Computed values

According to r2SCAN, for the best-conducting or the mean polarisation, Mg₂Pd₄SnSi (R-3m, #166) has an energy ħω_pl of the lowest plasma resonance (highest-conductivity or mean polarisation) of 2.31 eV.